Relaxed structures from a DFT study of these cases:
- a 2-atom Pd cluster on β-Si3N4(10-10) with 4.5 NH2 and 4.5 NH per nm²
- a single Pd adatom on β-Si3N4(10-10) with 4.5 NH2 and 4.5 NH per nm²
- a 3-atom Pd cluster on β-Si3N4(10-10) with 4.5 NH2 and 4.5 NH per nm²
- a 4-atom Pd cluster on β-Si3N4(10-10) with 4.5 NH2 and 4.5 NH per nm²
- a 5-atom Pd cluster on β-Si3N4(10-10) with 4.5 NH2 and 4.5 NH per nm²
- a 6-atom Pd cluster on β-Si3N4(10-10) with 4.5 NH2 and 4.5 NH per nm²

They can include metastable forms and reference structures, such as a clean host or a free molecule. Learned potentials proposed many of the starting structures, and made any amorphous part.

A slab (H30N54Pd6Si36, net moment 2 μB), relaxed in r2SCAN+rVV10 with the first 48 atoms held:
126
Lattice="11.5584 0 0 -1.5723 11.451 0 0 0 27.6" pbc="T T F"
H 10.956 0.417 2
H 8.768 2.326 2
H 6.58 4.234 2
H 4.391 6.142 2
H 2.203 8.051 2
H 0.014 9.96 2
H 4.838 0.961 3.159
H 2.649 2.87 3.159
H 0.461 4.778 3.159
H 9.831 6.686 3.159
H 7.642 8.595 3.159
H 5.454 10.504 3.159
Si 10.872 0.317 3.477
Si 8.683 2.225 3.477
Si 6.495 4.134 3.477
Si 4.306 6.042 3.477
Si 2.118 7.951 3.477
Si -0.071 9.859 3.477
N 5.232 0.477 3.956
N 9.247 0.663 3.975
N 3.044 2.386 3.956
N 7.058 2.571 3.975
N 0.855 4.294 3.956
N 4.87 4.48 3.975
N 10.225 6.203 3.956
N 2.681 6.388 3.975
N 8.037 8.111 3.956
N 0.493 8.297 3.975
N 5.848 10.02 3.956
N 9.863 10.205 3.975
N 0.355 1.511 4.179
N 9.725 3.42 4.179
N 7.536 5.328 4.179
N 5.348 7.237 4.179
N 3.159 9.145 4.179
N 0.971 11.054 4.179
Si 1.998 1.186 4.629
Si -0.19 3.095 4.629
Si 9.18 5.004 4.629
Si 6.991 6.912 4.629
Si 4.803 8.82 4.629
Si 2.614 10.729 4.629
Si 6.138 1.516 4.997
Si 3.95 3.425 4.997
Si 1.761 5.333 4.997
Si -0.427 7.242 4.997
Si 8.943 9.15 4.997
Si 6.754 11.059 4.997
N 5.065 2.506 5.943
N 2.882 4.417 5.935
N 0.674 6.314 5.946
N 10.055 8.231 5.949
N 7.258 0.599 5.955
N 7.87 10.148 5.957
N -0.09 3.182 6.343
N 2.154 1.309 6.355
N 9.285 5.092 6.352
N 7.093 6.987 6.365
N 4.913 8.893 6.364
N 2.745 10.817 6.359
Si 3.231 0.344 7.303
Si 1.031 2.249 7.276
Si 10.405 4.171 7.297
Si 8.216 6.067 7.312
Si 6.033 7.981 7.323
Si 3.85 9.886 7.316
Si 7.388 0.723 7.688
Si 5.198 2.648 7.667
Si 3.006 4.562 7.657
Si 0.792 6.437 7.671
Si 10.166 8.346 7.678
Si 7.99 10.275 7.692
N 6.816 2.295 8.143
N 4.652 4.236 8.092
N 2.442 6.133 8.095
N 9.012 0.396 8.22
N 0.24 8.002 8.174
N 9.617 9.91 8.171
N 0.119 1.184 8.266
N 4.168 1.401 8.329
N 9.497 3.14 8.336
N 1.933 3.347 8.26
N -0.239 5.224 8.293
N 9.118 7.139 8.305
N 6.933 9.064 8.302
N 0.745 10.738 8.307
N 4.745 10.974 8.306
N 7.331 5.034 8.393
N 5.136 6.956 8.42
N 2.949 8.86 8.394
Si 7.883 3.452 8.849
Si 3.491 7.273 8.847
Si 1.304 9.193 8.838
Si -0.871 11.108 8.828
Si 10.109 1.61 8.855
Si 5.702 5.374 8.856
H 4.725 0.845 8.981
H 1.396 3.679 9.094
H 9.428 6.722 9.173
H 7.204 8.682 9.198
H 5.016 10.594 9.204
H -0.139 4.957 9.276
Pd 2.799 2.179 9.913
N 7.839 3.158 10.539
N -1.069 10.98 10.527
N 10.278 1.71 10.586
N 5.695 5.219 10.61
N 3.286 6.963 10.566
N 1.244 8.985 10.555
H 2.417 7.439 10.848
H 6.925 2.927 10.945
H 0.339 8.76 10.941
H -1.357 10.101 10.926
H 10.646 0.84 10.972
H 9.409 1.982 11.035
Pd 2.554 4.777 11.029
H 6.596 5.398 11.037
H 1.158 0.034 11.124
Pd 0.575 2.888 11.065
H 4.973 5.75 11.085
H 3.998 7.403 11.145
H 1.621 9.772 11.085
H 8.351 3.769 11.163
Pd 4.804 3.349 11.325
Pd 3.915 0.949 11.816
Pd 2.498 2.804 12.784

A slab (H30N54Pd6Si36, net moment 2 μB), relaxed in PBEsol with the first 48 atoms held:
126
Lattice="11.5584 0 0 -1.5723 11.451 0 0 0 27.6" pbc="T T F"
H 10.956 0.417 2
H 8.768 2.326 2
H 6.58 4.234 2
H 4.391 6.142 2
H 2.203 8.051 2
H 0.014 9.96 2
H 4.838 0.961 3.159
H 2.649 2.87 3.159
H 0.461 4.778 3.159
H 9.831 6.686 3.159
H 7.642 8.595 3.159
H 5.454 10.504 3.159
Si 10.872 0.317 3.477
Si 8.683 2.225 3.477
Si 6.495 4.134 3.477
Si 4.306 6.042 3.477
Si 2.118 7.951 3.477
Si -0.071 9.859 3.477
N 5.232 0.477 3.956
N 9.247 0.663 3.975
N 3.044 2.386 3.956
N 7.058 2.571 3.975
N 0.855 4.294 3.956
N 4.87 4.48 3.975
N 10.225 6.203 3.956
N 2.681 6.388 3.975
N 8.037 8.111 3.956
N 0.493 8.297 3.975
N 5.848 10.02 3.956
N 9.863 10.205 3.975
N 0.355 1.511 4.179
N 9.725 3.42 4.179
N 7.536 5.328 4.179
N 5.348 7.237 4.179
N 3.159 9.145 4.179
N 0.971 11.054 4.179
Si 1.998 1.186 4.629
Si -0.19 3.095 4.629
Si 9.18 5.004 4.629
Si 6.991 6.912 4.629
Si 4.803 8.82 4.629
Si 2.614 10.729 4.629
Si 6.138 1.516 4.997
Si 3.95 3.425 4.997
Si 1.761 5.333 4.997
Si -0.427 7.242 4.997
Si 8.943 9.15 4.997
Si 6.754 11.059 4.997
N 7.25 0.598 5.953
N 5.066 2.511 5.963
N 2.883 4.428 5.955
N 0.695 6.331 5.959
N 10.069 8.233 5.96
N 7.869 10.131 5.951
N 7.123 7.018 6.349
N 4.929 8.941 6.345
N 2.113 1.281 6.367
N -0.072 3.187 6.369
N 9.312 5.114 6.364
N 2.72 10.828 6.359
Si 3.25 0.383 7.325
Si 1.059 2.285 7.329
Si 10.432 4.197 7.324
Si 8.256 6.122 7.316
Si 6.065 8.03 7.291
Si 3.88 9.94 7.304
Si 7.385 0.735 7.687
Si 5.199 2.634 7.7
Si 3.006 4.544 7.687
Si 0.823 6.472 7.689
Si 10.198 8.377 7.693
Si 7.992 10.269 7.684
N 9.049 0.43 8.092
N 6.847 2.324 8.169
N 4.645 4.217 8.187
N 2.455 6.12 8.192
N 0.291 8.058 8.183
N 9.642 9.956 8.157
N 4.145 1.44 8.347
N 1.979 3.331 8.342
N -0.198 5.249 8.302
N 5.119 6.95 8.268
N 9.163 7.17 8.317
N 2.962 8.879 8.337
N 6.957 9.067 8.309
N 4.768 10.993 8.306
N 0.164 1.259 8.43
N 9.534 3.179 8.426
N 7.35 5.086 8.391
N 0.766 10.816 8.415
Si 10.075 1.586 8.841
Si 5.714 5.431 8.813
Si 3.528 7.329 8.789
Si 7.887 3.51 8.872
Si 1.359 9.255 8.853
Si -0.876 11.123 8.874
H 2.444 2.799 9.084
H 4.441 1.014 9.243
H -0.076 4.965 9.271
H 8.837 7.271 9.281
H 6.803 9.017 9.335
H 4.699 10.869 9.336
N 9.876 1.38 10.604
N 7.681 3.373 10.587
N 5.674 5.44 10.587
N 3.507 7.286 10.564
N 1.309 9.272 10.626
N -1.022 10.852 10.587
H 6.436 4.809 10.904
H 0.393 9.715 10.879
H 9.642 10.479 10.942
H 9.428 2.213 11.004
H 7.267 2.49 10.973
H 4.816 5.044 10.984
H 2.995 6.541 11.043
H 3.28 8.221 10.977
H 10.762 1.203 11.083
H 1.343 8.361 11.091
Pd 6.87 11.296 11.132
Pd 5.553 7.528 11.18
Pd 2.884 10.628 11.166
H 0.992 0.033 11.258
H 8.257 3.875 11.262
Pd 6.203 0.812 11.975
Pd 7.491 8.951 12.04
Pd 5.09 9.754 12.07

A slab (H30N54Pd6Si36, net moment 2 μB), relaxed in rev-vdW-DF2 with the first 48 atoms held:
126
Lattice="11.5584 0 0 -1.5723 11.451 0 0 0 27.6" pbc="T T F"
H 10.956 0.417 2
H 8.768 2.326 2
H 6.58 4.234 2
H 4.391 6.142 2
H 2.203 8.051 2
H 0.014 9.96 2
H 4.838 0.961 3.159
H 2.649 2.87 3.159
H 0.461 4.778 3.159
H 9.831 6.686 3.159
H 7.642 8.595 3.159
H 5.454 10.504 3.159
Si 10.872 0.317 3.477
Si 8.683 2.225 3.477
Si 6.495 4.134 3.477
Si 4.306 6.042 3.477
Si 2.118 7.951 3.477
Si -0.071 9.859 3.477
N 5.232 0.477 3.956
N 9.247 0.663 3.975
N 3.044 2.386 3.956
N 7.058 2.571 3.975
N 0.855 4.294 3.956
N 4.87 4.48 3.975
N 10.225 6.203 3.956
N 2.681 6.388 3.975
N 8.037 8.111 3.956
N 0.493 8.297 3.975
N 5.848 10.02 3.956
N 9.863 10.205 3.975
N 0.355 1.511 4.179
N 9.725 3.42 4.179
N 7.536 5.328 4.179
N 5.348 7.237 4.179
N 3.159 9.145 4.179
N 0.971 11.054 4.179
Si 1.998 1.186 4.629
Si -0.19 3.095 4.629
Si 9.18 5.004 4.629
Si 6.991 6.912 4.629
Si 4.803 8.82 4.629
Si 2.614 10.729 4.629
Si 6.138 1.516 4.997
Si 3.95 3.425 4.997
Si 1.761 5.333 4.997
Si -0.427 7.242 4.997
Si 8.943 9.15 4.997
Si 6.754 11.059 4.997
N 7.25 0.598 5.958
N 5.065 2.511 5.966
N 2.879 4.422 5.96
N 0.694 6.327 5.962
N 10.069 8.232 5.963
N 7.869 10.133 5.955
N 2.107 1.277 6.371
N -0.074 3.189 6.372
N 9.302 5.11 6.367
N 7.116 7.017 6.355
N 4.923 8.937 6.35
N 2.715 10.824 6.363
Si 3.246 0.381 7.334
Si 1.055 2.282 7.336
Si 10.428 4.197 7.33
Si 8.251 6.121 7.326
Si 6.06 8.03 7.302
Si 3.876 9.939 7.314
Si 7.389 0.741 7.695
Si 5.202 2.638 7.707
Si 3.011 4.548 7.693
Si 0.824 6.475 7.694
Si 10.199 8.38 7.7
Si 7.996 10.277 7.691
N 9.052 0.435 8.115
N 6.85 2.329 8.183
N 4.651 4.223 8.193
N 2.46 6.127 8.192
N 0.293 8.061 8.188
N 9.645 9.961 8.165
N 4.153 1.438 8.345
N 1.976 3.339 8.334
N -0.209 5.26 8.305
N 5.124 6.962 8.304
N 9.159 7.174 8.328
N 6.959 9.071 8.314
N 4.774 10.992 8.312
N 9.535 3.185 8.441
N 7.351 5.094 8.414
N 2.966 8.89 8.372
N 0.769 10.82 8.441
N 0.168 1.265 8.452
Si 5.714 5.434 8.837
Si 3.525 7.333 8.813
Si 10.079 1.596 8.87
Si 7.889 3.516 8.892
Si 1.354 9.255 8.876
Si -0.875 11.127 8.895
H 2.307 2.899 9.193
H 4.399 1.056 9.27
H -0.222 5.087 9.307
H 8.821 7.291 9.285
H 6.799 9.031 9.334
H 4.692 10.88 9.337
N 9.889 1.395 10.635
N 7.694 3.374 10.607
N 5.652 5.428 10.613
N 3.48 7.261 10.588
N -1.035 10.85 10.606
N 1.293 9.241 10.652
H 0.385 9.67 10.922
H 9.442 2.219 11.046
H 7.265 2.514 11.008
H 6.405 4.814 10.957
H 4.79 5.035 11.002
H 2.968 6.5 11.042
H 3.252 8.172 11.028
H 9.636 10.468 10.962
H 10.773 1.226 11.118
H 1.329 8.322 11.096
Pd 6.868 11.277 11.213
H 0.985 0.015 11.286
H 8.255 3.891 11.282
Pd 5.548 7.528 11.267
Pd 2.873 10.636 11.259
Pd 6.199 0.843 12.085
Pd 7.519 8.915 12.153
Pd 5.081 9.751 12.227

A slab (H30N54Pd6Si36, net moment 2 μB), relaxed in PBEsol with the first 48 atoms held:
126
Lattice="11.5584 0 0 -1.5723 11.451 0 0 0 27.6" pbc="T T F"
H 10.956 0.417 2
H 8.768 2.326 2
H 6.58 4.234 2
H 4.391 6.142 2
H 2.203 8.051 2
H 0.014 9.96 2
H 4.838 0.961 3.159
H 2.649 2.87 3.159
H 0.461 4.778 3.159
H 9.831 6.686 3.159
H 7.642 8.595 3.159
H 5.454 10.504 3.159
Si 10.872 0.317 3.477
Si 8.683 2.225 3.477
Si 6.495 4.134 3.477
Si 4.306 6.042 3.477
Si 2.118 7.951 3.477
Si -0.071 9.859 3.477
N 5.232 0.477 3.956
N 9.247 0.663 3.975
N 3.044 2.386 3.956
N 7.058 2.571 3.975
N 0.855 4.294 3.956
N 4.87 4.48 3.975
N 10.225 6.203 3.956
N 2.681 6.388 3.975
N 8.037 8.111 3.956
N 0.493 8.297 3.975
N 5.848 10.02 3.956
N 9.863 10.205 3.975
N 0.355 1.511 4.179
N 9.725 3.42 4.179
N 7.536 5.328 4.179
N 5.348 7.237 4.179
N 3.159 9.145 4.179
N 0.971 11.054 4.179
Si 1.998 1.186 4.629
Si -0.19 3.095 4.629
Si 9.18 5.004 4.629
Si 6.991 6.912 4.629
Si 4.803 8.82 4.629
Si 2.614 10.729 4.629
Si 6.138 1.516 4.997
Si 3.95 3.425 4.997
Si 1.761 5.333 4.997
Si -0.427 7.242 4.997
Si 8.943 9.15 4.997
Si 6.754 11.059 4.997
N 5.066 2.505 5.949
N 2.882 4.416 5.94
N 7.262 0.602 5.961
N 0.672 6.313 5.95
N 10.059 8.236 5.955
N 7.875 10.153 5.966
N -0.084 3.188 6.347
N 2.162 1.311 6.358
N 9.286 5.097 6.359
N 7.093 6.986 6.375
N 4.918 8.895 6.372
N 2.752 10.824 6.366
Si 3.236 0.351 7.316
Si 1.039 2.254 7.28
Si 10.413 4.179 7.308
Si 8.221 6.073 7.33
Si 6.038 7.986 7.34
Si 3.857 9.893 7.328
Si 7.397 0.73 7.698
Si 5.204 2.655 7.677
Si 3.013 4.57 7.667
Si 0.795 6.438 7.678
Si 10.169 8.351 7.69
Si 7.996 10.281 7.71
N 4.666 4.249 8.082
N 2.451 6.148 8.087
N 9.019 0.403 8.247
N 6.824 2.302 8.154
N 0.244 8.003 8.185
N 9.623 9.914 8.202
N 0.123 1.185 8.264
N 9.499 3.15 8.349
N 1.946 3.345 8.276
N -0.237 5.229 8.323
N 9.121 7.144 8.338
N 6.937 9.068 8.333
N 0.752 10.739 8.323
N 4.747 10.983 8.334
N 4.179 1.399 8.363
N 7.342 5.046 8.437
N 2.957 8.869 8.418
N 5.147 6.964 8.457
H 4.8 0.799 8.938
Si 10.124 1.626 8.875
Si 7.887 3.456 8.883
Si 5.703 5.372 8.889
Si 3.494 7.277 8.873
Si 1.306 9.194 8.855
Si -0.862 11.121 8.856
H 1.398 3.685 9.135
H 9.535 6.65 9.132
H 7.304 8.614 9.172
H 5.095 10.543 9.189
H -0.073 4.91 9.298
Pd 2.828 2.207 9.876
N 10.332 1.77 10.61
N 7.849 3.132 10.578
N 5.634 5.178 10.642
N 3.236 6.971 10.595
N 1.224 8.977 10.58
N -1.055 11.053 10.568
Pd 2.549 4.849 10.904
H 2.393 7.543 10.855
H 0.338 8.628 10.945
H 10.682 0.876 11
H 9.444 2.076 11.04
Pd 0.595 2.935 11.009
H 6.912 2.872 10.965
H -1.203 10.145 11
H 1.196 0.176 11.1
H 6.482 5.465 11.139
H 4.79 5.602 11.069
H 1.519 9.798 11.13
H 8.296 3.806 11.205
H 3.986 7.345 11.189
Pd 4.854 3.276 11.272
Pd 3.876 0.98 11.825
Pd 2.539 2.913 12.691

A slab (H30N54Pd6Si36, net moment 2 μB), relaxed in rev-vdW-DF2 with the first 48 atoms held:
126
Lattice="11.5584 0 0 -1.5723 11.451 0 0 0 27.6" pbc="T T F"
H 10.956 0.417 2
H 8.768 2.326 2
H 6.58 4.234 2
H 4.391 6.142 2
H 2.203 8.051 2
H 0.014 9.96 2
H 4.838 0.961 3.159
H 2.649 2.87 3.159
H 0.461 4.778 3.159
H 9.831 6.686 3.159
H 7.642 8.595 3.159
H 5.454 10.504 3.159
Si 10.872 0.317 3.477
Si 8.683 2.225 3.477
Si 6.495 4.134 3.477
Si 4.306 6.042 3.477
Si 2.118 7.951 3.477
Si -0.071 9.859 3.477
N 5.232 0.477 3.956
N 9.247 0.663 3.975
N 3.044 2.386 3.956
N 7.058 2.571 3.975
N 0.855 4.294 3.956
N 4.87 4.48 3.975
N 10.225 6.203 3.956
N 2.681 6.388 3.975
N 8.037 8.111 3.956
N 0.493 8.297 3.975
N 5.848 10.02 3.956
N 9.863 10.205 3.975
N 0.355 1.511 4.179
N 9.725 3.42 4.179
N 7.536 5.328 4.179
N 5.348 7.237 4.179
N 3.159 9.145 4.179
N 0.971 11.054 4.179
Si 1.998 1.186 4.629
Si -0.19 3.095 4.629
Si 9.18 5.004 4.629
Si 6.991 6.912 4.629
Si 4.803 8.82 4.629
Si 2.614 10.729 4.629
Si 6.138 1.516 4.997
Si 3.95 3.425 4.997
Si 1.761 5.333 4.997
Si -0.427 7.242 4.997
Si 8.943 9.15 4.997
Si 6.754 11.059 4.997
N 2.885 4.419 5.947
N 7.26 0.6 5.967
N 5.067 2.508 5.955
N 0.676 6.316 5.956
N 10.057 8.232 5.959
N 7.871 10.15 5.968
N 2.16 1.312 6.365
N -0.084 3.186 6.352
N 9.288 5.094 6.361
N 7.095 6.988 6.375
N 4.915 8.896 6.373
N 2.747 10.821 6.369
Si 3.242 0.356 7.324
Si 1.043 2.26 7.295
Si 10.417 4.183 7.315
Si 8.227 6.077 7.331
Si 6.043 7.992 7.342
Si 3.86 9.897 7.335
Si 7.402 0.737 7.707
Si 5.213 2.665 7.685
Si 3.024 4.58 7.675
Si 0.808 6.452 7.688
Si 10.18 8.36 7.695
Si 8.004 10.29 7.712
N 4.674 4.259 8.112
N 2.463 6.157 8.111
N 9.03 0.414 8.246
N 6.835 2.314 8.164
N 0.258 8.021 8.192
N 9.635 9.928 8.191
N 0.137 1.2 8.304
N 1.95 3.358 8.295
N -0.224 5.235 8.319
N 9.129 7.152 8.332
N 6.941 9.079 8.328
N 4.75 10.99 8.334
N 4.175 1.419 8.364
N 9.518 3.16 8.38
N 7.353 5.053 8.443
N 2.968 8.882 8.442
N 0.764 10.757 8.355
N 5.158 6.977 8.47
Si 10.128 1.627 8.901
Si 7.9 3.466 8.897
Si 5.72 5.391 8.905
Si 3.507 7.291 8.893
Si 1.318 9.207 8.884
Si -0.856 11.123 8.876
H 4.74 0.851 9.014
H 1.397 3.71 9.122
H 9.426 6.74 9.217
H 7.196 8.704 9.241
H 5.011 10.612 9.245
H -0.141 4.98 9.316
Pd 2.815 2.208 9.951
N 10.308 1.726 10.645
N 7.855 3.151 10.592
N 3.283 6.975 10.621
N 1.244 8.974 10.608
N -1.075 10.975 10.581
N 5.704 5.231 10.672
H 2.405 7.468 10.889
H 10.653 0.834 11.03
H 6.933 2.892 10.996
H 0.336 8.713 10.987
H -1.364 10.078 10.964
H 9.429 2.016 11.089
Pd 0.576 2.918 11.129
Pd 2.56 4.81 11.08
H 6.609 5.43 11.106
H 4.968 5.769 11.138
H 1.159 0.023 11.19
H 8.348 3.781 11.227
H 3.998 7.42 11.209
H 1.61 9.761 11.16
Pd 4.848 3.351 11.388
Pd 3.929 0.962 11.878
Pd 2.51 2.834 12.856
